| Compound | Space group | System | Functional | Remark | Result | measured |
|---|---|---|---|---|---|---|
| chalcopyrite As2BeSi | - | - | LDA | - | ΔE_f -0.21 eV/atom | - |
| Ni2Si2Yb | I4/mmm | - | PBEsol | - | min. optical phonon freq. at Γ (imag. as negative) 127.6 cm⁻¹ | - |
| MgPb2SnTe4 | P4mm | keeping the Pb2CdSnTe4 lattice | r2SCAN | - | min. optical phonon freq. at Γ (imag. as negative) -69.05 cm⁻¹ | - |
| BaPdSi3 | Fmm2 | - | PBEsol | - | DOS near E_F (about ±0.4 eV) 0.339 states/eV per atom | - |
| CdGaInSe2Te2 | C2 | under 3 GPa pressure | HSE06 | - | calculated band gap 1.89 eV | - |
| Cd2Hg2ZnS5 | I-4m2 | - | PBEsol | - | stiffness matrix element C13 57.05 GPa; stiffness matrix element C33 79.99 GPa; stiffness matrix element C44 27.39 GPa; Hill-averaged Poisson ratio 0.365; v_L (polycrystal) 3.874 km/s; shear sound speed (polycrystalline) 1.788 km/s | - |
| Al3Sr2Zn | Cm | - | PBEsol | without LO-TO splitting | ω_max(Γ) 298 cm⁻¹ | - |
| monoclinic As2Se3 | - | (010)-plane biaxial strain: +1.5% | LDA | - | calculated lowest direct bandgap 1.369 eV | unstrained As2Se3 (phase not stated): smallest direct gap 2.2 eV (single crystal, optical absorption and photoconduction) |